Calculations on BaHgF4 (space group P4/mmm) with DFT (PBEsol) yield a median ħω of optical transitions of 10.64 eV.
With DSH, we obtain for ordered Sn0.5Si0.5PbO4 (space group Immm) a calculated minimum direct energy gap of 2.480 eV.
With r2SCAN meta-GGA, we obtain for FeCu4S4 (space group I-42m) (+3% uniaxial strain along [001], other dimensions held) an average nearest-neighbour interatomic distance of 2.307 angstrom, a minimum first-shell distance around S of 2.299 angstrom and a longest S–X distance (X = first-shell neighbor) of 2.336 angstrom.
Calculations on Rb4I3BrF4 (space group Amm2) with AM05 yield a harmonic mean of the directional hole effective masses of 1.397 m₀.